First-principles data

Q: What does transition-state theory on rev-vdW-DF2//r²SCAN+rVV10 give for (cyclopentadienyl)trimethoxohafnium adsorbed on a full inhibitor layer of acetic acid (bound by AcOH + OH* → C2H3O2* + H2O; 3.4 per nm²), less one molecule per cell, on amorphous SiO2 with 4.1 OH per nm² (1.45 nm² cell, gas at 10 Pa) (remark: not checked against measurements; one patch of a glass that a learned potential made; the slab has a lower form; with estimated vibrations)?
A: The log10 of the equilibrium fractional coverage of the molecular (non-dissociated) precursor state at 250 °C, ignoring its reactions is -9.6.